Computed values

formula	method	grafting energy [eV per site]
Si(111) surface with 2/3 ML of H and 1/3 ML of I at a strain of −3%	PBEsol	-0.272